Simulation summary

Calculations on a S vacancy in BiInTeS2 (P21/m) (at (0.9, 0.25, 0.57) on a 2e lattice site) with DFT-HSE06 (remark: further charges may be stable) yield a transition level (2+/0) above Ev of 1.22 eV and a transition level (2+/0) below Ec of 0.39 eV.
With r2SCAN with HSE06 band edges, we obtain for W on Nb's site in wolframite-type ScNbO4 (P2/c) a number of unpaired electrons in the +1 charge state of 0.00, a number of unpaired electrons in the 0 charge state of 1, a number of unpaired electrons in the -1 charge state of 0.00, a number of unpaired electrons in the -2 charge state of 1 and a number of unpaired electrons in the -3 charge state of 0.00.